Calculated properties

Compound  Symmetry  Functional  Calculated excess of the optical onset over the energy gap [eV]  Direct optical absorption onset E_onset at 10 μm⁻¹ [eV]  Coefficient of direct absorption for 589 nm light [per μm]  Ideal solar cell efficiency η (thickness L = 0.5 μm, direct absorption) [%]
Pb₂Mn₃O₈  C2/m  r2SCAN+U+rVV10 shifted to the HSE06 gap  0.24  2.76  0.00  13.8